DFT results

- BaCuBi [P-6m2]: DFT (PBEsol) density of states within about 0.4 eV of the Fermi energy 0.358 states/eV per atom